First-principles data

When Mg₅ZnTeS₂Se₃ (P1) is calculated with PBE0 (remark: doubtful: it includes the strain energy of another functional's geometry), the energy relative to the composition-weighted average of Mg₅ZnS₃Se₃ and Mg₅ZnTe₃Se₃ in their R3 forms is 1.880 meV/atom.